Within rev-vdW-DF2, the dissociation of adsorbed AlClF into adsorbed AlCl and F on the Al/Ni-terminated NiAl(110) surface is found to have a dTS(Al-F), breaking bond of 2.78 Å, an imaginary frequency of the transition state (magnitude, rigid slab) of 65 cm-1, a net atomic Bader charges summed over the adsorbate in the transition state of -0.14 e and a ZPE correction to Ea,fwd of -0.02 eV. GaEt3 adsorbed on bare Mo(110) (coverage 0.89 per nm², intact) was studied in r²SCAN+rVV10 (remark: this method missed its lab check; at best metastable, as a reacted form is lower in r2SCAN+rVV10), where its binding energy to the surface (negative if bound) equals -2.45 eV. the Cl-loss channel forming CHFCl⁻ in DEA to gaseous CHFCl2 was studied in B2GP-PLYP-D3(BJ)//ωB97X-D3(BJ) (remark: not checked against measurements), where its thermodynamic threshold energy at 0 K equals 2.27 eV. (1,3-cyclohexadiene)(p-cymene)ruthenium adsorbed on a full inhibitor layer of bis(dimethylamino)dimethylsilane (bound by SiMe2(NMe2)2 + H* → SiC4H12N* + C2H7N; 2.1 per nm²) on OH-terminated amorphous SiO2 (4.1 OH nm⁻²) (1.45 nm² cell, gas at 10 Pa) was studied in transition-state theory on rev-vdW-DF2//r²SCAN+rVV10 (remark: not checked against measurements; one patch of a glass that a learned potential made; the slab has a lower form; with estimated vibrations), where its log10(equilibrium coverage) of the molecularly adsorbed species at 250 °C, as a fraction of sites and with reactions neglected equals -8.9. B–O bond breaking by OH⁻(aq) in the B(OH)F-OSi(OH)3 cluster model of borosilicate glass (3 further explicit waters, etchant at 1 mol/L, an alternative to the lowest path found, associative path) was studied in DLPNO-CCSD(T)/CBS//B3LYP-D4 plus ωB97M-V/SMD solvation (remark: this method missed its lab check), where its ΔG‡(25 °C, largest rise from reactants or any earlier minimum) equals 76.8 kJ/mol. Within HSE06, wurtzite GaN doped with 6.25% B on the cation sites (stress-free, one quasi-random Ga45B3N48 cell) (remark: not checked against measurements) is found to have a lattice constant a of 3.144 Å and a lattice constant c of 5.116 Å. An unsupported 0.71-nm-thick nanosheet with (111) faces, made of cubic Al3Sc (Pm-3m, cubic) (3 atomic layers, with 3.5 F atoms/nm² adsorbed in an ordered layer on the top face) was studied in RPBE on rescaled r²SCAN geometries (remark: not checked against measurements), where its adsorption energy per F atom relative to ½ F2 (negative = bound, no ZPE) equals -4.25 eV. The O atom (of those within 4 Å) whose 1s level changes most at an O vacancy holding one H (charge +1) in amorphous InGaZnO4 was studied in r²SCAN ΔSCF (remark: not checked against measurements; a learned potential made the glass; without the cell's charged background, about 0.2 eV higher per unit of positive charge; some sites aren't minima in HSE06; some sites include a lasting rearrangement of the glass), where its O 1s BE shift vs. the defect-free film's O mean (average of 48 sites) equals 0.16 eV, its O 1s core-level shift (CLS) from the mean O 1s BE of the defect-free film, minimum across 48 sites equals -0.49 eV, its O 1s chemical shift with respect to the average O 1s binding energy in the defect-free film, highest of 48 sites equals 0.97 eV, its O 1s XPS binding energy shift from the oxygen average of the defect-free film, mean of the 3 sites coordinated to 1 Ga and 2 Zn equals 0.33 eV, its O 1s XPS binding energy shift from the oxygen average of the defect-free film, mean of the 3 sites coordinated to 2 In and 1 Ga equals -0.09 eV and its average O 1s binding energy shift of the 7 O atoms coordinated by 2 In, 1 Ga and 1 Zn, with respect to the O average in the defect-free film equals 0.10 eV. the formation of the OsF⁺/F⁻ ion pair in electron collisions with free OsF2 molecules was studied in CCSD(T)//ωB97X-D3(BJ) (remark: not checked against measurements), where its thermodynamic threshold energy at 0 K equals 10.74 eV. The reaction OH(surface) + 1/2 Br2(g) → Br(surface) + 1/2 O2(g) + 1/2 H2(g) on hydroxylated anatase TiO2(001), with 4.7 terminal OH per nm², after replacing 1.6 OH per nm² by Br (1.28 nm² cell) was studied in r²SCAN+rVV10 (remark: not checked against measurements; a rebuilt layer, which a real surface needn't reach), where its mean reaction energy between zero coverage and this coverage equals 1.84 eV. t-phase (P42/nmc) ZrO2 with an uncompensated O-vacancy concentration of 3.12% of O sites (clamped to the polar phase's (111) plane at 0% biaxial strain, in its own lowest orientation, Zr32O62 cell) was studied in r2SCAN (remark: not checked against measurements), where its shortest lattice parameter of the pseudocubic cell equals 5.086 Å, its length of the middle pseudocubic axis equals 5.088 Å and its longest pseudocubic lattice parameter equals 5.223 Å. Ti-doped m-ZrO2 (P21/c), 6.25 cat% Ti (clamped to the polar phase's (111) plane at 0% biaxial strain, in its own lowest orientation, one quasi-random Zr30Ti2O64 cell) was studied in r²SCAN+rVV10 (remark: the monoclinic phase is strongly distorted), where its effective coordination number of Ti equals 5.2, its average bond length of Ti equals 1.960 Å, its effective coordination number of Zr equals 6.2, its average bond length of Zr equals 2.127 Å, its effective coordination number of O equals 3.1 and its average bond length of O equals 2.117 Å. the gas-phase reaction Ga(NEtMe)3 → Ga(NHMe)(NEtMe)2 + C2H4 was studied in ωB97M-V//PBE0-D3(BJ) (remark: not checked against measurements), where its 298 K reaction enthalpy equals 77.5 kJ/mol, its ΔG_rxn at 298 K and 1 bar equals 25 kJ/mol, its ΔG_rxn at 500 K and 1 bar equals -11 kJ/mol and its ΔG_rxn at 700 K and 1 bar equals -47 kJ/mol. The single-layer Shockley stacking fault, (4,2) in Zhdanov's notation, in the (0001) plane of hexagonal SiC (P6_3mc, hexagonal) (6H polytype, Zhdanov numbers counted towards the Si face, under 3% tensile strain along the plane's normal, counting the work against that constant stress) was studied in PBEsol on r²SCAN geometries (remark: not checked against measurements), where its fault energy per unit area equals 2.8 mJ/m². Within DD-PBE0, self-trapped holes (a peroxide at charge +2) in amorphous Ga-Zn oxide (Ga:Zn = 2:1) (on atoms within a few Å of an O site at the top of the valence band, originally bonded to Ga at 1.85 Å, Zn at 1.91 Å, Zn at 1.94 Å) (remark: a learned potential made the glass; not checked against measurements, and a related check on crystals missed; one site in one model) is found to have a (+2/0) level's depth below the conduction band minimum of 3.34 eV and a (+2/0) level relative to the valence band maximum of 1.31 eV. The 12 In atoms in amorphous In-Ga mixed oxide with a molar In-to-Ga ratio of 1:5 (defect-free, quenched sample 2) was studied in r2SCAN (remark: such values missed their lab check, which had only other elements; a learned potential made the glass), where its mean absolute ¹¹⁵In quadrupolar coupling constant C_Q over all sites equals 233 MHz, its site-averaged magnitude of the ¹¹⁵In NMR quadrupolar coupling C_Q (3 sites with 5 O in the first coordination shell) equals 223 MHz and its site-averaged magnitude of the ¹¹⁵In NMR quadrupolar coupling C_Q (9 sites with 6 O in the first coordination shell) equals 236 MHz. a single Al atom adsorbed on a two-monolayer pseudomorphic Al film on Ru(0001) was studied in RPBE (remark: the same calculation in r2SCAN+rVV10 missed its lab check on metal adatoms; the adatom is metastable, as it's lower once it enters or rearranges the surface; the added element's arrangement is assumed), where its adatom adsorption energy, E_ads = E(slab+atom) − E(slab) − E(atom) equals -2.288 eV. tetragonal (P42/nmc) ZrO2 with Ce on 12.5% of the cation sites (stress-free, one quasi-random Zr28Ce4O64 cell) was studied in r²SCAN+rVV10 (remark: not checked against measurements), where its BH equals 187 GPa and its G_VRH equals 74 GPa. the fourth transition state in the aqueous cleavage of the Ge-O bond of GeF3-OGe(OH)3 (a cluster model of GeO2) by F⁻ (3 further explicit waters, etchant at 1 mol/L, associative path; at this point: Ge-O breaks) was studied in ωB97M-V/SMD//B3LYP-D4, where its bond order (Wiberg) of the Ge–O linkage to the departing fragment equals 0.04, its central Ge atomic charge (IAO) equals 1.90 e and its q_IAO(leaving O) equals -0.88 e. the isolated neutral Fe–Ga diatomic system (lowest electronic state found, spin-unrestricted) was studied in scalar-relativistic r²SCAN (remark: spin-contaminated, so the true ground state's may differ), where its net number of unpaired spins at a separation of 1.8 Å equals 3, its net number of unpaired spins at a separation of 2 Å equals 3 and its net number of unpaired spins at a separation of 2.2 Å equals 3. Within RPBE//rev-vdW-DF2, CH3F_ads → CH3_ads + F_ads on silicon-terminated Mo3Si(110) (remark: not checked against measurements) is found to have a ΔE_rxn (species adsorbed separately) of -1.88 eV. Within r²SCAN+rVV10, a bilayer of α-In2Se3-type Ga2Se3 (fourfold side down) on α-In2Se3-type Ga2Se3 (fourfold side up) sliding from AcBbA BcCaB to AcBbA CaAbC stacking (sites lettered from the bottom, anions in capitals) (remark: this method missed its lab check) is found to have a shear domain wall width (Frenkel-Kontorova model) of 4.32 nm. the gas-phase reaction WBr4 + NH3 → WBr3(NH2) + HBr was studied in transition-state theory on r²SCAN-D4//PBE0-D3(BJ) (remark: not checked against measurements; the barrier from the reactants' complex may be much higher), where its log10 of the reaction frequency per molecule (s⁻¹) in 100 Pa of co-reactant at 200 °C equals -3.2, its log10 of the reaction frequency per molecule (s⁻¹) in 100 Pa of co-reactant at 300 °C equals -2.0 and its log10 of the reaction frequency per molecule (s⁻¹) in 100 Pa of co-reactant at 400 °C equals -1.1. The reaction [C2H3O2]* + Hf(NMe2)4 → NMe2* + [C2H3O2]Hf(NMe2)3* (Hf(NMe2)4 = tetrakis(dimethylamido)hafnium) at a full inhibitor layer of acetic acid (bound by AcOH + OH* → C2H3O2* + H2O; 4.1 per nm²), less one molecule per cell, on model native oxide of Mo: a-MoO3, 4.1 OH nm⁻² (1.46 nm² cell, gas at 10 Pa) was studied in transition-state theory on optB88-vdW//r²SCAN+rVV10 (remark: not checked against measurements; a structure isn't fully relaxed; from a constrained structure, not a true saddle; its electronic state is in doubt; one patch of a glass that a learned potential made; the product can fall back, so it assumes a further step that takes 1 s; the reference layer relaxed to a lower form; with estimated vibrations), where its log10 of the site-normalised net rate (s⁻¹) at 150 °C, parallel reactions not considered equals 3.0, its log10 of the site-normalised net rate (s⁻¹) at 250 °C, parallel reactions not considered equals 2.0 and its log10 of the site-normalised net rate (s⁻¹) at 350 °C, parallel reactions not considered equals -0.9. The reaction Si-N + NH3 → Si-NH2 + H-N of one molecule with one Si-N bond in amorphous phase of Si2N2O (at one 1.72 Å bond picked as typical, with the attacked Si bonded to 4 N, and the leaving N to 3 Si at angles of 118° and 128° to the bond) was studied in PBE0-D3(BJ) on r²SCAN+rVV10 geometries (remark: a learned potential made the glass; the attacked bond doesn't fully break), where its theoretical supercell bandgap at the Γ point in the transition state equals 5.24 eV and its theoretical zone-centre energy gap of the cell at the product geometry equals 5.23 eV. Within scalar-relativistic PBE0, an isolated neutral Ag–Ag atom pair (lowest electronic state found, relative to the separate atoms) (remark: not checked against measurements) is found to have an interaction energy at a separation of 0.8 Å of 601.4 eV, an interaction energy at a separation of 0.9 Å of 373.4 eV, an interaction energy at a separation of 1 Å of 241.2 eV, an interaction energy at a separation of 1.1 Å of 157.5 eV, an interaction energy at a separation of 1.2 Å of 103.4 eV and an interaction energy at a separation of 1.3 Å of 67.94 eV. Within r²SCAN+rVV10, HfCl4 adsorbate on Si(111) with a complete Si–Cl termination layer (coverage 0.87 per nm², intact) (remark: not checked against measurements) is found to have a binding energy to the surface (negative if bound) of -0.34 eV. Within harmonic transition-state theory on rev-vdW-DF2, the reaction AlCpI2* → AlI2* + (Cp)* on Al-terminated Al3Ti(110) (remark: this method missed its lab check on barriers) is found to have a log10 of the forward rate constant in s⁻¹ at 200 °C of 8.2, a log10 of the forward rate constant in s⁻¹ at 300 °C of 9.0, a log10 of the forward rate constant in s⁻¹ at 400 °C of 9.6, a log10 of the reverse rate constant in s⁻¹ at 300 °C, per site at unit coverages of 9.5 and a log10 of the reaction probability per gas-surface collision at 300 °C of 0.0. Within r²SCAN+rVV10, the reaction CH3(g) + H* → CH4(g) (abstraction by a radical) at a surface N adatom on H-terminated GaN(0001)-(2×2) with N adatoms (1.05 nm² cell) (remark: an electron probably moves on adsorption; the surface has already gained unpaired spins) is found to have a ZPE(TS) − ZPE(adsorbed state) of -0.15 eV and a zero-point energy correction to the adsorption energy before reaction of 0.12 eV. The Cu_Hf defect in baddeleyite-type HfO2 (net spin 2 μB at charge -1 and 1 μB at charge -2, in a metastable form at charge -1) was studied in DD-r²SCAN (remark: the host also self-traps holes; such barriers missed their lab check, and real ones can be far lower), where its Marcus-theory energy barrier to hole capture, initial charge -2 equals 0.03 eV. Within DD-PBE0, interstitial H in amorphous In-Zn oxide (In:Zn = 1:2) (mean over sites) (remark: a learned potential made the glass; not checked against measurements; only 5 of 28 sites gave a value; in r2SCAN it would probably ionise first at some sites; a larger cell would probably lower r2SCAN's barrier at most sites) is found to have a lowest activation energy for one-step transfer of H from metal to oxygen forming OH, charge -1 of 1.06 eV. Within optB88-vdW//r²SCAN+rVV10, bis(ethylcyclopentadienyl)ruthenium adsorbed on a full inhibitor layer of acetic acid (bound by AcOH + NH2* → C2H3O2* + NH3; 4.3 per nm²) on amorphous Si3N4 with 4.3 NH2 and 4.3 NH per nm² (1.16 nm² cell) (remark: not checked against measurements; one patch of a glass that a learned potential made; the slab has a lower form) is found to have an adsorption energy of the intact molecule, negative when bound of -1.04 eV.